First-principles data

Formula	Space group	Case	Method	Result
LiSbS2	Pnma	-	M06-SX	calculated lowest direct band-gap energy E_dir 2.683 eV; median optical transition energy E_med 5.398 eV
Ag2RuFeO8	I-4	-	SevenNet-0 (machine-learned potential)	average volume per atom 12.4 Å^3/atom
Sb4SSe3Te2	R3m	-3% biaxial strain in the (0001) plane, other dimensions held	HSE06+D3	calculated band gap Eg 0.46 eV
Co2Pd2Ni3	C2/m	-	EAM (force field)	lowest q = 0 optical phonon frequency ν_opt (minus sign if imaginary) 101.9 1/cm